* PbSi7C8 [R3m], ε_biax = +1% in the (0001) plane, all other strains zero: DFT (PBEsol) nearest-neighbor distance averaged over all atoms 1.901 Å, minimum distance from Pb to its nearest neighbors 2.120 Å, distance from lead to the furthest atom in its first coordination sphere 2.292 Å
* TaP (tantalum phosphide) [P-62m]: DFT-LDA single-crystal elastic constant C33 305.5 GPa, single-crystal elastic constant C44 90.34 GPa
* TaGaSr2N4 [P4mm]: HSE06@PBE theoretical band gap 2.1 eV
* ZnCuSc2Si4 [P-4m2]: PET-OMAD-S (machine-learned potential) single-crystal elastic constant C44 85.17 GPa